DFT results

crystal & case & functional & remark & result \\
\hline
Yb-doped wurtzite GaN with Yb on 33.3% of cation sites & cell relaxed to zero stress, single Ga$_{32}$Yb$_{16}$N$_{48}$ SQS, lowest-energy polarization inversion path found with no imposed uniformity, 48 f.u. & r2SCAN+rVV10 & not checked against measurements & ferroelectric switching energy barrier 66.4 meV per formula unit \\
Pca2₁ ZrO$_{2}$ with 3.12% Sr on cation sites, compensated by vacancies on 1.56% of O sites & (001) film, equibiaxial strain -2%, one SQS realization (Zr$_{31}$SrO$_{63}$), lowest unconstrained path found for polarization switching in 32 f.u. & r²SCAN & not checked against measurements; the path passes a structure below both polar states & ferroelectric switching energy barrier 25.9 meV per formula unit \\
polar orthorhombic (Pca21) ZrO2 with Fe on 18.8% of the cation sites and compensating vacancies on 4.69% of the O sites & stress-free, one quasi-random Zr26Fe6O61 cell, uniform polarization reversal through the tetragonal structure & GGA-PBEsol & not checked against measurements; includes an atom's hop to another site; probably an upper bound; an electronic state is unsure & ferroelectric switching energy barrier 15.4 meV per formula unit \\
Pca2₁ ZrO$_{2}$ with 3.12% Mg on cation sites, compensated by vacancies on 1.56% of O sites & uniform cation-plane-crossing switching path through Pbcm (oxygen crosses), (001) film, ε$_{biax}$ = -2%, one quasirandom Zr$_{31}$MgO$_{63}$ cell & DFT-LDA & not checked against measurements & ferroelectric switching energy barrier 127.5 meV per formula unit; energy difference between the reversed and initial states at fixed dopant positions -0.1 meV per formula unit; spontaneous polarisation along c, taken as half the switched charge 65.6 μC/cm2 \\
Ga-doped wurtzite Al$_{0.67}$Sc$_{0.33}$N with Ga on 25% of cation sites & cell relaxed to zero stress, single Al$_{20}$Sc$_{16}$Ga$_{12}$N$_{48}$ SQS, lowest-energy polarization inversion path found with no imposed uniformity, 48 f.u. & r²SCAN & not checked against measurements & ferroelectric switching energy barrier 68.0 meV per formula unit \\
Ge-substituted Pca2₁ ZrO$_{2}$, 6.25% of cation sites & (001) film, equibiaxial strain +1%, one SQS realization (Zr$_{30}$Ge$_{2}$O$_{64}$), lowest unconstrained path found for polarization switching in 32 f.u. & GGA-PBEsol & not checked against measurements & ferroelectric switching energy barrier 8.1 meV per formula unit \\
Ce-substituted Pca2₁ ZrO$_{2}$, 6.25% of cation sites & (001)-oriented film at -2% epitaxial strain, biaxial, one Zr$_{30}$Ce$_{2}$O$_{64}$ special quasirandom structure, uniform switching through the t-phase & r2SCAN+rVV10 & not checked against measurements & ferroelectric switching energy barrier 34.8 meV per formula unit; energy difference between the reversed and initial states at fixed dopant positions 2.8 meV per formula unit; spontaneous polarisation along c, taken as half the switched charge 57.3 μC/cm2 \\
Sn-substituted Pca2₁ ZrO$_{2}$, 6.25% of cation sites & cell relaxed to zero stress, single Zr$_{30}$Sn$_{2}$O$_{64}$ SQS, lowest-energy polarization inversion path found with no imposed uniformity, 32 f.u. & r2SCAN+rVV10 & not checked against measurements; the saddle is unconfirmed & ferroelectric switching energy barrier 34.4 meV per formula unit \\
Gd/Ta co-substituted Pca2₁ Hf$_{0.5}$Zr$_{0.5}$O$_{2}$ (Gd on 6.25% of cation sites, Ta on 6.25% of cation sites) & unstressed, a single quasi-random Hf$_{14}$Zr$_{14}$Gd$_{2}$Ta$_{2}$O$_{64}$ supercell, uniform P reversal in which polar and spacer layers trade places & GGA-PBEsol & not checked against measurements; another path to the same state is lower & ferroelectric switching energy barrier 84.1 meV per formula unit \\
polar orthorhombic (Pca21) Hf0.5Zr0.5O2 with Ti on 6.25% of the cation sites & (001) film at -2% biaxial strain, one quasi-random Hf15Zr15Ti2O64 cell, lowest unconstrained path found for polarization reversal in 32 formula units & DFT-LDA & not checked against measurements; the path passes a structure below both polar states & ferroelectric switching energy barrier 30.5 meV per formula unit \\
orthorhombic Pca2₁ HfO$_{2}$ & (111) film, ε$_{xx}$ = ε$_{yy}$ = -1%, lowest unconstrained switching pathway found, 32 f.u. switched & HSE06 on r2SCAN+rVV10 geometries & not checked against measurements & ferroelectric switching energy barrier 40.9 meV per formula unit \\
Ti-substituted Pca2₁ HfO$_{2}$, 6.25% of cation sites & (111)-oriented film at +1% epitaxial strain, biaxial, one Hf$_{30}$Ti$_{2}$O$_{64}$ special quasirandom structure, uniform switching through the t-phase & HSE06 on r2SCAN+rVV10 geometries & not checked against measurements; the tetragonal structure is distorted & ferroelectric switching energy barrier 70.8 meV per formula unit \\